formula; system; theory; remark; net Co GPC at 200 °C [atoms/nm²]; net Si GPC at 200 °C [atoms/nm²]
thermal atomic layer deposition of CoSi₂ from Co(CH₂CHCH₂)(CO)₃, followed by SiH₄ and then H₂, on the Si-terminated CoSi₂(111) surface; doses: 10 Pa for 2 s then 100 Pa for 10 s then 100 Pa for 10 s, with 5 s purges; a mean-field microkinetic model on optB88-vdW//rev-vdW-DF2 (worse than guessing on published processes); "this model missed its lab check; growth from the precursor alone may be false; the model has no sink for the precursor's carbon, so any that stays limits growth; no growth of CoSi2, with solid C favoured; that may be false, as this functional puts deposition too far uphill"; 0.12; 0.24